Computed values

AM05 run on CoNiW2P4 (No. 164), under 4.5 GPa pressure finished: calculated band gap = 0.00 eV